{"formula": "V2N", "sg": "P-31m, #162", "case": "vacancy-mediated migration of aluminum, V-site substitutional–vacancy pair, vacancy also on the V site", "xc": "optB86b-vdW on r2SCAN geometries", "remark": "not checked against measurements; activation energies built on it missed their lab check", "migration barrier within the (001) plane [eV]": 2.60, "upper-bound activation energy for migration in three dimensions [eV]": 2.75, "highest saddle-point energy for solute jumps, relative to the most stable solute–vacancy pair [eV]": 1.23}
{"formula": "Si(111), with one H on each top Si atom", "case": "etch step (*Si)SiH2(OH) + HF(g) + H2O(g) → *SiH + H2O(g) + SiH2F(OH)(g) (HF breaking the last Si-Si back bond, with H2O as the proton's relay), 1.15 nm² cell", "xc": "r2SCAN+rVV10", "remark": "not checked against measurements", "E_ads of both molecules together before reaction (negative if bound) [eV]": -0.98, "reaction energy from the separated reactants to the separated products [eV]": -1.30, "E(adsorbed products) − E(separated reactants) [eV]": -1.68, "energy change on desorption of both gaseous products [eV]": 0.38}
{"formula": "amorphous Si3N4 slab terminated by NH2 (4.3 nm⁻²) and NH (4.3 nm⁻²)", "case": "Hf atom (in HfI3; bonded to 3 I, and to 3 N of the surface) of reacted HfI4 (split into HfI3 (on N) and I (on Si)), θ = 0.86 nm⁻²", "xc": "HSE06 ΔSCF on r2SCAN+rVV10 geometries", "remark": "its lab check passed, but had no case like this; one small patch, and a learned potential made the glass; the surface is metastable, as it has a lower form; its calibration, in a metal, may not carry over; other products may be lower; less sure for a transition metal in a compound", "Hf 4f7/2 XPS binding energy referred to the vacuum level of the surface before adsorption and calibrated to a single measured peak [eV]": 20.34}
{"formula": "gas-phase reaction Al(vinyl)3 → AlH(vinyl)2 + C2H2", "xc": "PBE0-D3(BJ)", "remark": "not checked against measurements; the saddle lies below the separated products", "enthalpy of activation at 298 K (one step) [kJ mol⁻¹]": 197.1, "entropy of activation at 298 K and 1 bar (one step) [J/(mol K)]": 7}
{"formula": "H3PO4-induced splitting of the Si–N bond in a water-solvated silicon nitride cluster (Si(OH)3-NH2)", "case": "3 added explicit waters, c(etchant) = 1 mol/L, along the associative path", "xc": "LC-ωPBE-D3(BJ)/SMD//B3LYP-D4", "remark": "this method missed its lab check; ωB97M-V's Si-N barriers are far below those from measured etch rates", "Δ‡G at 25 °C (greatest increase from the reactants or any preceding local minimum) [kJ mol⁻¹]": 32.2, "log10(k_Eyring/s⁻¹) per bond at 25 °C with 1 mol/L etchant": 7.2}
{"formula": "Ca-doped polar orthorhombic HfO2 (Pca2₁) with Ca on 3.12% of cation sites and charge-compensating vacancies on 1.56% of O sites", "case": "(111)-oriented film at +2% biaxial strain, single Hf31CaO63 special quasirandom structure", "xc": "r2SCAN+rVV10", "average Born effective charge of Ca [e]": 2.53, "average Born effective charge of Hf [e]": 5.17, "average Born effective charge of O [e]": -2.58}
{"formula": "AlN", "sg": "P63mc", "case": "Sc on Al's site at the inversion domain boundary of the type IDB* on (10-10), charge 0", "xc": "HSE06 on r2SCAN geometries", "remark": "not checked against measurements", "segregation energy at the site closest to the fault plane (negative = bound) [eV]": -0.074}
{"formula": "reaction of H2PO4⁻ with the SiGe oxide model cluster Ge(OH)3-OSiH3 in water that breaks the Ge–O bond", "case": "3 added explicit waters, c(etchant) = 1 mol/L, along the associative path", "xc": "PBE0-D3(BJ)/SMD//B3LYP-D4", "remark": "this method missed its lab check", "Δ‡G at 25 °C (greatest increase from the reactants or any preceding local minimum) [kJ mol⁻¹]": 30.1, "log10(k_Eyring/s⁻¹) per bond at 25 °C with 1 mol/L etchant": 7.5}
{"formula": "a shorted capacitor of wurtzite Al0.67Sc0.33N (0001) between Ti-ended TiN(111) electrodes", "case": "12 cation planes thick, ordered alloy with zigzag chains of the rarer cation, rock-salt TiN strained to fit the film, abrupt single-domain model", "xc": "TASK on r2SCAN+rVV10 geometries", "remark": "not checked against measurements; the electrode is strained by up to 5.6%", "E_z in the film (+z along the out-of-plane polarization) [MV/cm]": 4.3}
{"formula": "the gas-phase dissociation HfCp(OMe)2⁺ → HfCp(OMe) + OCH3⁺ (rearranged)", "xc": "ωB97M-V//ωB97X-D3(BJ)", "remark": "not checked against measurements; spin-contaminated", "dissociation energy D_0 [eV]": 6.48}
{"formula": "the reaction TiI* → Ti* + I* on Al-terminated γ-TiAl(110)", "xc": "r2SCAN+rVV10//rev-vdW-DF2", "remark": "the same calculation in rev-vdW-DF2 missed its lab check; the energy of spin polarization is rev-vdW-DF2's; the slab's lower magnetic state isn't used", "forward activation barrier from the adsorbed reactant [eV]": 0.99}
{"formula": "amorphous InGaZnO4", "case": "In atom (neighbours O at 2.11, 2.12, 2.12, 2.20, 2.26 and 2.34 Å; nearest metal In at 3.16 Å; 4.02 Å from the defect) at an O vacancy holding two H (charge +1; as one H on metal and a hydroxyl; the missing O was bonded to 1 In and 2 Ga; nearest metals Ga at 2.0 Å, Ga at 2.2 Å, In at 2.3 Å, Zn at 2.9 Å and Zn at 3.0 Å)", "xc": "HSE06 on r2SCAN geometries", "remark": "a learned potential made the glass; it may ionize in a larger cell; this form is never the stable one in HSE06", "s-channel spin population in the atom's projector augmented-wave sphere [electrons]": 0.005, "p-orbital spin population in the atom's PAW sphere [electrons]": 0.001, "d-orbital spin population in the atom's PAW sphere [electrons]": 0.000}
{"formula": "2H-WS2", "sg": "P6_3/mmc, #194", "case": "hydrogen at an interstitial site (H_i), 2H phase, experimental lattice parameters, -1 charge state, Cs symmetry", "xc": "GGA-PBEsol", "H–S bond length at the defect [Å]": 1.562}
{"formula": "I-atom loss on electron ionization of gaseous AlF2I (products: AlF2⁺ + I + 2 e⁻)", "xc": "CCSD(T)//ωB97X-D3(BJ)", "remark": "not checked against measurements", "thermochemical threshold at 0 K [eV]": 12.08}
{"formula": "a-Al2O3 slab with 7.2 surface OH per nm²", "case": "reaction [CH3O3S]* + Mo(CO)6 → [CH3O3S]Mo(CO)5* + CO at a full inhibitor layer of methanesulfonic acid (bound by MeSO3H + OH* → CH3SO3* + H2O; 3.6 per nm²), less one molecule per cell,, supercell area 1.11 nm², p_gas = 10 Pa", "xc": "transition-state theory on rev-vdW-DF2//r2SCAN+rVV10", "remark": "not checked against measurements; one patch of a glass that a learned potential made; the slab has a lower form; with estimated vibrations", "log10 of the net rate per site in s⁻¹ at 150 °C, ignoring competing reactions": -11.1, "log10 of the net rate per site in s⁻¹ at 250 °C, ignoring competing reactions": -9.0, "log10 of the net rate per site in s⁻¹ at 350 °C, ignoring competing reactions": -7.4}
{"formula": "gaseous GaMe(NH3)", "case": "name: ammine(methyl)gallium", "xc": "CCSD(T)//ωB97X-D3(BJ)", "remark": "not checked against measurements", "vertical ionization potential [eV]": 7.08, "adiabatic ionization potential [eV]": 6.72}